Compound & Case & Theory & Remark & Oxygen-17 quadrupolar coupling C_Q [MHz] & Electric field gradient asymmetry parameter \\
\hline
a-InGaZnO₄ & O atom (bonded to 2 In and 1 Ga; 3.93 Å from the defect) at interstitial H (charge -1; as H on metal; nearest metals Zn at 1.6 Å, Zn at 1.7 Å, In at 3.2 Å, In at 3.2 Å and Ga at 3.3 Å) & r²SCAN & such values missed their lab check; a learned potential made the glass; usually not the lowest form at this charge & 4.36 & 0.22 \\